Simulation summary

HSE06 hybrid DFT run on zinc-blende AlAs (F-43m), interstitial Ag, in the lowest form on its migration path (remark: a rival form or path lies close; not checked against measurements) finished: one third of the trace of the isotropic elastic dipole tensor, Tr(P)/3, in the +1 charge state with the Fermi energy at the valence-band edge (positive if the defect expands the lattice) = 6.4 eV
HSE06 hybrid DFT run on gallium monophosphide (GaP), Hg_Ga, most favourable atomic arrangement for each defect charge (remark: not checked against measurements) finished: one third of the trace of the isotropic elastic dipole tensor, Tr(P)/3, in the -1 charge state with the Fermi energy at the valence-band edge (positive if the defect expands the lattice) = 4.5 eV